DFT results

compound	symmetry	case	functional	remark	net moment [μB/atom]
tetragonal PtNi2	I4/mmm	(110) surface, film thickness 3.7 Å	DFT (PBEsol)	doubtful	0.62